DFT results

With PBEsol on HSE06 geometries, we obtain for aluminum-site lead in sapphire (alumina) (charge state 0, total spin 1/2, approximate point group C3) a N↑ − N↓ summed over all Al atoms of 0.01 electrons, a N↑ − N↓ summed over all O atoms of 0.69 electrons and a N↑ − N↓ summed over all Pb atoms of 0.30 electrons.
With r2SCAN on HSE06 geometries, we obtain for the vacancy–scandium complex (V<sub>Al</sub>–Sc<sub>Al</sub>) in wurtzite aluminum nitride (charge state 0, total spin 3/2, point group approx. Cs) a N↑ − N↓ summed over all Al atoms of 0.01 electrons, a N↑ − N↓ summed over all N atoms of 3.00 electrons and a N↑ − N↓ summed over all Sc atoms of 0.00 electrons.